Calculated properties

Within r2SCAN, LuY₂H₆ (space group P4/nmm) is found to have a net magnetic moment of 0.00 μB/atom.

LiAlB₄ (space group Immm) was studied in PBE, where its net magnetic moment equals 0.00 μB/atom.

Within PBE, Tl₂WO₄ (space group C2/m) is found to have a calculated band gap of 3.28 eV.

Within HSE06, ThHfO₄ (space group P4̄m2) is found to have a formation energy of -3.68 eV/atom.

Within r2SCAN+rVV10, CsLaSe2 (space group R-3m) is found to have a formation energy of -2.10 eV/atom.

Within r2SCAN, cubic perovskite KMgH₃ is found to have a density of 1.73 g/cm³, an energy above competing phases of -17 meV/atom and a cohesive energy of 2.27 eV/atom.

Fe2VS4 (space group Fdd2) was studied in r2SCAN+rVV10, where its volume equals 16.5 Å³/atom.

K₄CaU₃O₁₂ (space group Im3̄m) was studied in HSE06, where its calculated band gap equals 4.04 eV.

cubic NbC was studied in PBE, where its shear modulus equals 205 GPa and its Young's modulus equals 502 GPa. Experiment gives NbC (Fm-3m) a shear modulus of 200 GPa (cubic, 293 K) and a Young's modulus of 580 GPa.

Within r2SCAN+U, AgMnO₃ (space group P1̄) is found to have a density of 6.23 g/cm³, an energy above competing phases of 45 meV/atom and a states at Fermi level of 0.06 per eV per atom.

berlinite AlPO₄ (space group P3₁21) was studied in HSE06, where its calculated least direct gap equals 7.74 eV and its density equals 2.51 g/cm³. In experiments on it, the density is 2.62 g/cm³ (berlinite, calculated from X-ray cell).

YOs₃Si₂ (space group P6/mmm) was studied in r2SCAN, where its density equals 12.25 g/cm³, its energy above competing phases equals 185 meV/atom, its cohesive energy equals 6.77 eV/atom and its states at Fermi level equals 0.71 per eV per atom.

Within r2SCAN+rVV10, K₂ZrSnS₄ (space group P2/c) is found to have a formation energy of -1.44 eV/atom.

Within r2SCAN, La₂Co₇ (space group R3̄m) is found to have an energy above competing phases of 91 meV/atom and a states at Fermi level of 0.90 per eV per atom.

Within HSE06, LiGdW₂O₈ (space group P2/c) is found to have a calculated band gap of 5.04 eV.

Within HSE06 with spin-orbit coupling, Cs₂AuSb (space group Cmcm) is found to have an excess of the least direct gap over the band gap by HSE06 with spin-orbit coupling of 0.12 eV and a narrowing of HSE06's band gap by spin-orbit coupling of 0.03 eV.

Within r2SCAN, EuOs₄B₄ (space group P4₂/nmc) is found to have a density of 14.67 g/cm³, an energy above competing phases of 178 meV/atom, a cohesive energy of 6.79 eV/atom and a states at Fermi level of 0.84 per eV per atom.

LiCo₃S₄ (space group I4̄2m) was studied in r2SCAN, where its density equals 3.60 g/cm³, its cohesive energy equals 4.07 eV/atom and its states at Fermi level equals 0.33 per eV per atom.

Cr₂RhO₄ (space group Fd3̄m) (double counting: following, kelvin: 600) was studied in PBEsol+DMFT at 600 K, paramagnetic, where its gap of the paramagnet by DMFT equals 2.1 eV, its paramagnet's largest lasting local moment along one axis by DMFT equals 2.9 μB and its largest instantaneous local moment along one axis by DMFT equals 3.07 μB.

Within a study of an altermagnet's splitting in HSE06 (with r2SCAN's k-mesh correction), Mg₄Ni₂TiO₈ (space group I4/mmm) (remark: from a coarse k-mesh) is found to have a mean altermagnetic splitting in HSE06 of 0.050 eV.

CsCuHfS₃ (space group Cmcm) was studied in PBE, where its density equals 5.38 g/cm³, its energy above competing phases equals -61 meV/atom and its cohesive energy equals 4.59 eV/atom.

Ba₃Fe₄O₉ (space group Cm) was studied in r2SCAN+U, where its net magnetic moment equals 0.00 μB/atom.

GdLuAu₂ (space group Fm3̄m) was studied in r2SCAN, where its largest atomic moment equals 7.12 μB, its magnetisation equals 0.00 T, its size of the spin polarisation at Fermi level equals 0.0 % and its lead of parallel spins over the best other order equals -17 meV per magnetic atom.

Within r2SCAN, FeF₄ (space group P2₁/c) is found to have a volume of 12.5 Å³/atom.